With rev-vdW-DF2, we obtain for atomic H adsorbed on Al-terminated θ-CuAl2(001) precovered with 8.2 N per nm² (1.46 nm² cell) (remark: the surface itself rearranges; the layer rearranges into a lower form than its reference; the search may have missed a lower arrangement of the layer; may include a further rebuilding of the surface) a closest H(ads)–Al(surf) contact of 1.76 Å.

With rev-vdW-DF2, we obtain for AlH3(N(CH3)3) adsorbed on Al-terminated Al3Ta(110) precovered with 15.1 F per nm² (periodic surface cell of 1.4 square nanometres) (remark: the surface itself rearranges; the layer rearranges into a lower form than its reference; an adsorbed state may be short-lived; the layer has a lower arrangement that the search missed; the search may have missed a lower arrangement of the layer; may include a further rebuilding of the surface) a closest H(ads)–Al(surf) contact of 1.78 Å, an internal Al-N bond length of the adsorbate of 2.13 Å, a max. C-N bond length (adsorbate) of 1.49 Å and a max. Al-H bond length (adsorbate) of 1.68 Å.